Computed values

Within HSE06 on r²SCAN geometries, an O atom (neighbours Ga at 1.87 Å (which has 4 O), In at 2.16 Å (5 O), In at 2.21 Å (5 O), In at 2.36 Å (5 O); 2.32 Å from the defect) at interstitial H (charge -1; as H on metal; nearest metals In at 2.1 Å, In at 2.1 Å, Zn at 2.7 Å, Ga at 2.7 Å and In at 2.7 Å) in amorphous InGaZnO4 (remark: such values missed their lab check; a learned potential made the glass; usually not the lowest form at this charge) is found to have a nuclear quadrupole coupling constant C_Q of ¹⁷O of 2.13 MHz and an EFG asymmetry parameter η of 0.41. Within RPBE//rev-vdW-DF2, CH₂CNH adspecies on the Si termination of TaSi₂(101̄2) (remark: the same calculation in rev-vdW-DF2 missed its lab check on binding energies) is found to have a ΔG of adsorption at 200 °C and a pressure of 10 Pa, harmonic adsorbate model of 0.03 eV, a ΔG of adsorption at 300 °C and a pressure of 10 Pa, harmonic adsorbate model of 0.32 eV and a ΔG of adsorption at 400 °C and a pressure of 10 Pa, harmonic adsorbate model of 0.61 eV. Within ωB97M-V//ωB97X-D3(BJ), the gas-phase dissociation SiMe(OH)⁺ → SiMe + OH⁺ (remark: not checked against measurements) is found to have an E_diss at 0 K of 10.10 eV. a single F atom on a pristine freestanding h-BN monolayer was studied in r²SCAN+rVV10 (remark: bonds of the sheet break open; the atom probably desorbs more easily than it passes), where its zero-point correction to the barrier to pass through the sheet from where it lands equals 0.02 eV. An O atom (bonded to 2 In and 1 Ga; 3.37 Å from the defect) at an O vacancy holding one H (charge -1; as H on metal; the missing O was bonded to 2 In and 1 Ga; nearest metals In at 1.4 Å, In at 1.9 Å, Ga at 2.2 Å, In at 3.4 Å and In at 3.4 Å) in amorphous In-Ga mixed oxide with a molar In-to-Ga ratio of 2:1 was studied in DFT (r2SCAN) (remark: such values missed their lab check; a learned potential made the glass; metals trap two of the electrons, and in HSE06 such forms are almost never as stable as charge +1), where its nuclear quadrupole coupling constant C_Q of ¹⁷O equals 5.64 MHz and its EFG asymmetry parameter η equals 0.74. Within rev-vdW-DF2, Al(C2H5)Cp adsorbed on Al-terminated Al3Ta(110) (remark: this method missed its lab check) is found to have a ΔE_f (vs. Al(s), CH₄(g), H₂(g)) of 6.16 eV. a free-standing (100) film of 6 cation layers cut from monoclinic (P21/c) Hf0.5Zr0.5O2 (Hf and Zr in alternate planes, 1×2 cell, bare) was studied in r²SCAN+rVV10 (remark: not checked against measurements), where its ECoN in cation layer 1 from the surface (mean of both sides) equals 5.2, its ECoN in cation layer 2 from the surface (mean of both sides) equals 6.7 and its ECoN in cation layer 3 from the surface (mean of both sides) equals 6.8. Within RPBE at r²SCAN's lattice, C on O's site in α-Al2O3 [R-3c] (charge +2, C1 symmetry) is found to have an average C–O bond length over 2 bonds to the defect C of 1.572 Å. Randomly placed Si vacancies in pentatungsten trisilicide [I4/mcm] (6.2 per 100 lattice sites, or 17% of the Si sites) was studied in DFT-PBEsol, where its atomic RMSD from ideal lattice sites equals 0.08 Å and its largest principal strain against the perfect crystal at equal volume (in any cell, uncertain by up to 2 points) equals 0.8 %. Within ωB97M-V/SMD//B3LYP-D4, the aqueous cleavage of the Si-N bond of Si(OPO(OH)2)(OH)2-NHSiH3 (a cluster model of nitride in phosphoric acid) by HF2⁻ (3 further explicit waters, etchant at 1 mol/L, associative path) (remark: this method missed its lab check) is found to have a ΔE_el(separated reactants → reactant complex) of -92.6 kJ/mol, a TS1 electronic energy relative to infinitely separated reactants (Si-F bond forming, H transferring) of -68.0 kJ/mol, an electronic energy ΔE of the first intermediate (an adduct) with the separated reactants as zero of -108.9 kJ/mol, a second-step (3 H transfers) transition-state electronic energy relative to the reactants at infinite separation of -78.1 kJ/mol, an electronic energy of the adduct intermediate IM2 with respect to the separated reactants of -127.3 kJ/mol and a ΔE_el of the Si–N bond-breaking transition state TS3 vs. separated reactants of -107.4 kJ/mol. gaseous Rh(thd)(CO)2 (name: dicarbonyl(2,2,6,6-tetramethyl-3,5-heptanedionato)rhodium) was studied in ωB97M-V without VV10//ωB97X-D3(BJ), where its magnitude of the dipole moment equals 2.57 D. Within r²SCAN+rVV10//rev-vdW-DF2, the reaction Mo((CH3)3CNH)((CH3)3CN)(NH2)* → Mo((CH3)3CN)(NH2)* + (CH3)3CNH* on Mo/N-terminated β-Mo2N(001) (remark: this method puts whole depositions too far uphill; the program warned about an electronic state) is found to have a ΔE_rxn (species adsorbed separately) of -0.08 eV. gaseous CrO (name: chromium monoxide) was studied in binary-encounter-Bethe (BEB) theory on Hartree-Fock orbitals with an ωB97M-V threshold (remark: not checked against measurements; Hartree-Fock's electronic state may differ from DFT's), where its peak electron-impact TICS equals 4.78 Å² and its peak position of the electron-impact ionization cross section equals 87 eV. niobium boride (Nb₃B₄) [Immm] was studied in optB88-vdW//rev-vdW-DF2 (remark: not checked against measurements), where its E_f equals -0.74 eV/atom. lanthanum- and gallium-doped Pca2_1 ZrO₂ with the two dopants on 3.12% and 3.12% of the cation sites respectively and 1.56% of the O sites vacant for charge compensation (stress-free, one quasi-random Zr30LaGaO63 cell) was studied in DFT (LDA) (remark: not checked against measurements), where its ⟨ε_∞⟩ equals 5.48. an isolated slab with 6 metal-atom layers built from bulk ferroelectric Pca21 HfO₂ in the (100) orientation (polar axis c, with 1 × (O replaced by NH) on each face per 25 Å² cell) was studied in r²SCAN+rVV10 (remark: not checked against measurements; sensitive to the arrangement of H; the k-mesh can miss a band edge), where its two-surface average ionization energy (IE) equals 5.80 eV, its mean of the top- and bottom-surface EAs equals 2.37 eV and its theoretical E_gap (counting any surface states) equals 3.43 eV.